Calculated properties

When CuYSi in P6<sub>3</sub>/mmc is calculated with r²SCAN, the compression modulus is 101 GPa.